Computed values

When EuK₃O₆Sb₂ (P-3m1, No. 164) is calculated with DFT-r2SCAN, the electron effective mass is 7.00 m_e. We ran DFT-r2SCAN on ScNi3Zn2 (P6/mmm) and found that its magnitude of e²qQ/h at the Ni site is 14.7 MHz, its highest NQR transition frequency for Ni is 7.38 MHz, its zz component of the Zn electric-field-gradient tensor in its principal axis system is -6.74 ×10²¹ V/m², its Zn quadrupolar asymmetry parameter ηQ is 0.00, its magnitude of e²qQ/h at the Zn site is 19.9 MHz and its highest NQR transition frequency for Zn is 5.96 MHz. When U₂CmO₆ (Cc, No. 9) is calculated with r²SCAN+U shifted to the HSE06 gap, the 589 nm refractive index for polarization 7° off the c-axis is 2.38, the index of refraction along b at a wavelength of 589 nm is 2.53 and the 589 nm index of refraction with vibration direction approximately normal to (100) is 2.72. We ran r²SCAN+U on Ba₅Mn₄Nd₈O₂₁ (I4/m, No. 87) and found that its average Bader charge of Ba is 1.53 e, its average Bader charge of Nd is 2.12 e, its average Bader charge of Mn is 1.41 e and its average Bader charge of O is -1.44 e. When Al₇Th₂ (Pbam, No. 55) is calculated with DFT-r2SCAN, the L* is 88, the a* (CIELAB colour) is 0.00, the b* coordinate in CIELAB colour space is 1 and the C*ab is 1. We ran DFT-r2SCAN on CuNbSc₂ (P4/mmm, No. 123) and found that its ε2 at 3 eV excluding the intraband (Drude) term is 12 and its ε2 at 5 eV excluding the intraband (Drude) term is 8.2. We ran DFT-r2SCAN on Mn2CoB2 (P4/mbm) and found that its volume is 9.1 Å³ per atom. We ran r²SCAN+rVV10 on Na2ZnBr4 (Pnma) and found that its hole effective mass along the a axis is 2.2 m_e, its hole effective mass along b is 2.8 m_e and its m*h,∥c is 3.5 m_e.